Task: estimate the PBEsol on HSE06 geometries result for S on N's site next to interstitial H in BN (F-43m) (charge +1, spin 1/2, about Cs symmetry, nucleus: H with 1 N at 1.03 Å and 1 B at 1.34 Å, part of the defect, 1.34 Å from the atom with the most spin) (remark: this charge is never the stable one).
Answer: isotropic ¹H hyperfine coupling a -1.52 MHz, axial ¹H hyperfine coupling b (A∥ = a + 2b) 45.6 MHz and net spin on the atom (in its Voronoi cell) 0.125 electrons

Task: estimate the HSE06 result for a nearest-neighbor H_i–Li_Ga pair in GaN (charge +1, spin 1, about Cs symmetry, nucleus: H with 1 N at 1.02 Å, part of the defect, 2.79 Å from the atom with the most spin).
Answer: isotropic ¹H hyperfine coupling a 0.69 MHz, axial ¹H hyperfine coupling b (A∥ = a + 2b) 1.59 MHz and net spin on the atom (in its Voronoi cell) 0.006 electrons

Task: estimate the r2SCAN on HSE06 geometries result for Zn on Ga's site next to interstitial H in beta-Ga2O3 (C2/m) (charge +1, spin 1/2, on the Ga site with 4 O at a mean 1.84 Å, about C1 symmetry, nucleus: H with 1 O at 1.02 Å, part of the defect, 3.27 Å from the atom with the most spin).
Answer: isotropic ¹H hyperfine coupling a 0.01 MHz, axial ¹H hyperfine coupling b (A∥ = a + 2b) 1.57 MHz and net spin on the atom (in its Voronoi cell) 0.000 electrons

Q: What does PBEsol on HSE06 geometries give for a nearest-neighbor H_i–Se_Si pair in Si (charge 0, spin 1/2, about C3v symmetry, nucleus: H with 1 Si at 1.53 Å, part of the defect, 5.96 Å from the atom with the most spin) (remark: the cell is far too small for this state)?
A: The isotropic ¹H hyperfine coupling a is 9.31 MHz, the axial ¹H hyperfine coupling b (A∥ = a + 2b) is 0.09 MHz and the net spin on the atom (in its Voronoi cell) is 0.005 electrons.

Q: What does r2SCAN on HSE06 geometries give for a nearest-neighbor H_i–v_O pair in A-La2O3 (charge -3, spin 1, on the O site with 4 La at a mean 2.39 Å, about C3v symmetry, nucleus: H with 4 La at 2.28 to 2.38 Å, part of the defect, 2.28 Å from the atom with the most spin) (remark: not fully relaxed)?
A: The isotropic ¹H hyperfine coupling a is 0.29 MHz, the axial ¹H hyperfine coupling b (A∥ = a + 2b) is -0.66 MHz and the net spin on the atom (in its Voronoi cell) is 0.034 electrons.

Task: estimate the HSE06 result for a nearest-neighbor H_i–Ge_Al pair in AlN (charge +1, spin 1/2, about Cs symmetry, nucleus: H with 3 Al at 1.93 to 1.99 Å and 3 N at 2.10 to 2.16 Å, part of the defect and with the most spin) (remark: this charge is never the stable one).
Answer: isotropic ¹H hyperfine coupling a 1171 MHz, axial ¹H hyperfine coupling b (A∥ = a + 2b) -0.81 MHz, net spin on the atom (in its Voronoi cell) 0.546 electrons, net s spin on the atom (in its PAW sphere) 0.306 electrons and net p spin on the atom (in its PAW sphere) 0.001 electrons

Q: What does r2SCAN on HSE06 geometries give for a nearest-neighbor H_i–F_O pair in zircon (O4SiZr) (charge +1, spin 1/2, about C1 symmetry, nucleus: H with 1 O at 0.99 Å, part of the defect, 2.83 Å from the atom with the most spin) (remark: this charge is never the stable one)?
A: The isotropic ¹H hyperfine coupling a is 8.56 MHz, the axial ¹H hyperfine coupling b (A∥ = a + 2b) is 2.48 MHz and the net spin on the atom (in its Voronoi cell) is 0.006 electrons.

Task: estimate the DD-PBE0 on HSE06 geometries result for a nearest-neighbor H_i–W_Hf pair in ordered Hf0.5Zr0.5O2 (#7) (polar orthorhombic phase, Hf and Zr in alternate (001) planes, charge 0, spin 1/2, about C1 symmetry, nucleus: H with 1 W at 1.65 Å and 1 Zr at 2.39 Å, part of the defect, 1.65 Å from the atom with the most spin).
Answer: isotropic ¹H hyperfine coupling a -54.0 MHz, axial ¹H hyperfine coupling b (A∥ = a + 2b) 9.79 MHz and net spin on the atom (in its Voronoi cell) -0.011 electrons